Calculated properties

formula	space group	system	theory	enthalpy of formation [eV per atom]
KYF4	#123	no spin	DFT-PBE	-3.69
Cs2Cr2HCl5	#9	-	r2SCAN+U+rVV10	-1.53
RbMnCrSe2	#66	-	DFT-r2SCAN	-0.99
Ca4Sb2Te	I-42d	-	r2SCAN+rVV10	-1.44
GdSeI	Pmmn	-	r2SCAN+rVV10	-1.91
Y3Bi4O8Cl5	#99	-	r2SCAN+rVV10	-2.42
NaVWO6	#8	-	DFT-PBEsol	-2.26
FeF4	#139	-	r2SCAN+U	-2.06
SrCdO2	#166	-	r2SCANh	-2.09
InSnS2	#166	-	DFT-r2SCAN	-0.44
Rb2KInF6	I4/m	-	DFT-r2SCAN	-2.99
Na2SrTa2O7	I4mm	-	DFT-r2SCAN	-2.93